At the r²SCAN+rVV10 level, Fr2LiTlBr6 [Fm-3m] shows an electron effective mass of 0.31 m0. According to r²SCAN+U+rVV10, RbVCl3 [P63/mmc] has a shear modulus G of 6.4 GPa, a tensile modulus of 17.6 GPa, a negative ratio of transverse to axial strain of 0.37, a D_calc of 3.20 g/cm^3, a bulk modulus of 23.1 GPa and a universal anisotropy index (5G_V/G_R + K_V/K_R − 6) of 17. At the r²SCAN level, Pt3Ag [Cmmm] shows a calculated electronic band gap of 0.00 eV. At the r²SCAN level, Rh7Ir2 [P-31m] shows a L* of 92, a color coordinate a* of -1, a colour coordinate b* of 3 and a CIELAB chroma C* of 3. According to r²SCAN, Y3ONSe2 [C2/m] has an elastic modulus c46 of 6.2 GPa. According to r²SCAN, TiCoRhZn [F-43m] has an elastic modulus c11 of 250 GPa, an elastic modulus c12 of 148 GPa and an elastic modulus c44 of 106 GPa. At the r²SCAN+rVV10 shifted to the HSE06 gap level, SrCdIn2Cl6 [P4mm] shows a refractive index in the long-wavelength limit of 1.86, an ε_∞ of 3.44, an index of refraction at 589 nm of 1.91, a double refraction at long wavelengths of 0.024, a 589 nm birefringence of 0.025 and an Abbe coefficient of 22. According to r²SCAN+rVV10, TeSe2 [C2] has a shear modulus G of 13.4 GPa, a tensile modulus of 33.4 GPa, a negative ratio of transverse to axial strain of 0.25, a D_calc of 5.48 g/cm^3, a bulk modulus of 17.3 GPa and a universal anisotropy index (5G_V/G_R + K_V/K_R − 6) of 5.9.